| formula | system | method | remark | result |
|---|---|---|---|---|
| surface-fluorinated rutile-type SnO2(110) with an areal F density of 9.3 nm⁻² | 1.29 nm² cell | HSE06-D3(BJ)//r2SCAN+rVV10 | sensitive to the slab's thickness | slab VBM vs. vacuum -10.93 eV; E_CBM − E_vac of the slab -7.64 eV |
| 4H-SiC(0001) with one OH bonded to every surface silicon atom | etch step (*C)3Si(OH) + H2O(g) + H2O(g) → (*C)2Si(OH)2 + *CH + H2O(g) (H2O breaking the Si-C back bond, with a second H2O as the proton's relay), 0.98 nm² cell | r2SCAN+rVV10 | on the hexagonally stacked one of this polytype's two terraces | slab HOMO energy vs. vacuum before the reaction step -5.79 eV; lowest unoccupied level of the slab relative to the vacuum level before reaction -3.01 eV; slab HOMO energy vs. vacuum after reaction, with any gas-phase product removed -5.78 eV; lowest unoccupied eigenvalue of the reacted slab, referenced to the vacuum level, with no gas-phase products present -3.05 eV |
| amorphous Al2O3 surface with an OH density of 7.2 nm⁻² | full inhibitor layer of aniline (bound by aniline + OH* → C6H6N* + H2O), 1.11 nm² cell, 4.5 molecules per nm² | r2SCAN+rVV10 | one patch of a glass that a learned potential made; the full layer is unfavourable at 200 °C and 100 Pa; the slab has a lower form | HOMO level of the slab relative to vacuum -4.69 eV; conduction-band edge of the slab with respect to the vacuum level -2.55 eV |
| bare (10-10) surface of GaN | etch step HF(g) → F (on 1 Ga) + H (on 1 N) (HF splitting its H-F bond, starting over Ga and N), 0.99 nm² cell | r2SCAN+rVV10 | - | slab HOMO energy vs. vacuum before the reaction step -5.88 eV; lowest unoccupied level of the slab relative to the vacuum level before reaction -3.96 eV; outward dipole moment of the cell with the products adsorbed, relative to the unreacted surface -0.25 e Å |
| Si(111), with one Br on each top Si atom | etch step (*Si)3SiBr + H2O(g) → (*Si)2SiBr(OH) + *SiH (H2O breaking the Si-Si back bond), 1.15 nm² cell | r2SCAN+rVV10 | its k-points omit Γ, so the gap may be too wide | slab HOMO energy vs. vacuum before the reaction step -5.68 eV; lowest unoccupied level of the slab relative to the vacuum level before reaction -4.40 eV |
| (101)-oriented α-cristobalite SiO2 with 4.9 single surface silanol groups per square nanometer | etch step (*NH)SiF3 + H2O(g) → *NH2 + SiF3(OH)(g) (H2O breaking the last Si-N back bond), 1.63 nm² cell | r2SCAN+rVV10 | - | slab HOMO energy vs. vacuum before the reaction step -7.82 eV; lowest unoccupied level of the slab relative to the vacuum level before reaction -1.64 eV; slab HOMO energy vs. vacuum after reaction, with any gas-phase product removed -6.65 eV; lowest unoccupied eigenvalue of the reacted slab, referenced to the vacuum level, with no gas-phase products present -1.34 eV |
| monolayer MoS2, after replacing 11.5 S per nm² by O | 1.40 nm² cell | HSE06//r2SCAN+rVV10 | - | slab VBM vs. vacuum -6.85 eV; E_CBM − E_vac of the slab -6.25 eV |
| hydroxyl-terminated monoclinic-phase HfO2(-111) carrying 2.3 singly coordinated and 2.3 bridging OH groups per nm², after 3.1 OH groups per nm² were each replaced by one Cl | 1.31 nm² cell | HSE06//r2SCAN+rVV10 | - | slab VBM vs. vacuum -7.83 eV; E_CBM − E_vac of the slab -2.30 eV |
| (0001) surface of β-Si3N4 terminated by NH2 (6.0 nm⁻²) and NH (6.0 nm⁻²) | etch step (*N)2(*NH)Si(OCH3) + HF(g) → (*N)2(*NH)SiF + CH3OH(g) (HF replacing OCH3), 1.50 nm² cell | r2SCAN+rVV10 | - | slab HOMO energy vs. vacuum after reaction, with any gas-phase product removed -4.42 eV; lowest unoccupied eigenvalue of the reacted slab, referenced to the vacuum level, with no gas-phase products present -0.57 eV; outward surface dipole change per cell from before to after the step, with any gas-phase product removed -0.11 e Å |
| amorphous MoO3 with an OH density of 4.1 nm⁻², as a model of native Mo oxide | full inhibitor layer of ethanol (bound by EtOH + OH* → C2H5O* + H2O), 1.46 nm² cell, 3.4 molecules per nm² | r2SCAN+rVV10 | one patch of a glass that a learned potential made | HOMO level of the slab relative to vacuum -7.25 eV; conduction-band edge of the slab with respect to the vacuum level -5.17 eV |
| amorphous Si2N2O surface bearing 1.7 NH2 groups, 3.4 OH groups and 3.4 NH groups per square nanometer | etch step (*NH)2(*O)SiF + HF(g) + HF(g) → (*NH)(*O)SiF2 + *NH2 + HF(g) (HF breaking the Si-N back bond, with a second HF as the proton's relay), at the Si that starts bonded to F at 1.59, O at 1.64, N at 1.69 and N at 1.71 Å, whose 1.71 Å bond breaks, 1.18 nm² cell | r2SCAN+rVV10 | one patch of a glass that a learned potential made; one site of one small amorphous model; the surface is metastable, as it has a lower form | slab HOMO energy vs. vacuum before the reaction step -5.53 eV; lowest unoccupied level of the slab relative to the vacuum level before reaction -1.09 eV |
| hydroxylated monoclinic ZrO2(-111), with 2.3 terminal OH, 2.3 bridging OH and 2.3 H2O per nm² | etch step *Zr + *OH + HF(g) → *Zr-F + H2O(g) (HF turning OH into H2O), 1.33 nm² cell | r2SCAN+rVV10 | - | slab HOMO energy vs. vacuum before the reaction step -6.65 eV; lowest unoccupied level of the slab relative to the vacuum level before reaction -2.17 eV; slab HOMO energy vs. vacuum after reaction, with any gas-phase product removed -6.66 eV; lowest unoccupied eigenvalue of the reacted slab, referenced to the vacuum level, with no gas-phase products present -2.21 eV |
| H-covered AlN(0001)-2×2 with N adatoms | neutral Y atom on Al's site, 1.00 nm² cell | r2SCAN+rVV10 | its k-points omit Γ, so the gap may be too wide | highest occupied level of the slab (with Y in the third atomic layer, relative to vacuum) -6.29 eV; lowest unoccupied level of the slab (with Y in the third atomic layer, relative to vacuum) -1.91 eV; highest occupied level of the slab (with Y in the fifth atomic layer, relative to vacuum) -6.29 eV; lowest unoccupied level of the slab (with Y in the fifth atomic layer, relative to vacuum) -2.00 eV |
| bare NiO(100) surface | 1.38 nm² cell | HSE06//r2SCAN+rVV10 | - | slab VBM vs. vacuum -5.60 eV; E_CBM − E_vac of the slab -2.01 eV |
| H-covered diamond(111) | neutral Ge atom on C's site, 0.88 nm² cell | r2SCAN+rVV10 | its k-points omit Γ, so the gap may be too wide | highest occupied level of the slab (with Ge in the eighth atomic layer, relative to vacuum) -3.58 eV; lowest unoccupied level of the slab (with Ge in the eighth atomic layer, relative to vacuum) -0.59 eV |
| β-ZrF4(100) with one extra ZrF4 unit | 1.54 nm² cell | HSE06-D3(BJ)//r2SCAN+rVV10 | - | slab VBM vs. vacuum -11.74 eV; E_CBM − E_vac of the slab -4.99 eV |
| F/Ge(100), coverage 3.1 F nm⁻², adsorbed on the clean p(2×2) buckled-dimer reconstruction | 1.28 nm² cell | r2SCAN+rVV10 | this method missed its lab check on level shifts | slab VBM vs. vacuum -6.12 eV; E_CBM − E_vac of the slab -5.55 eV |
| Cl/Si0.5Ge0.5(100)-(2×1) at a coverage of one Cl on each dimer atom | etch step (*Ge)SiCl3 + *Ge-Cl → *Ge-*Ge + SiCl4(g), where the two that stay were already bonded before the step (SiCl4 leaving, with a neighbour's Cl; once the site has reacted with 2 HCl), at the Si that starts bonded to Cl at 2.03, Cl at 2.03, Cl at 2.04 and Ge at 2.43 Å, whose 2.43 Å bond breaks, 1.22 nm² cell | r2SCAN+rVV10 | includes the strain of a crowded layer; its k-points omit Γ, so the gap may be too wide; may include the relief of strain in an etched pit; one random arrangement of the alloy | slab HOMO energy vs. vacuum after reaction, with any gas-phase product removed -5.85 eV; lowest unoccupied eigenvalue of the reacted slab, referenced to the vacuum level, with no gas-phase products present -5.06 eV |